DFT results

AlHMe2 adsorbed on Si(111), with one H on each top Si atom (non-dissociative adsorption, θ = 0.87 nm⁻²) was studied in RPBE-D3//r2SCAN+rVV10 (remark: not checked against measurements; counts from the monomer, though the vapour can be largely dimers), where its E_ad (negative values indicate attraction to the surface) equals -0.38 eV.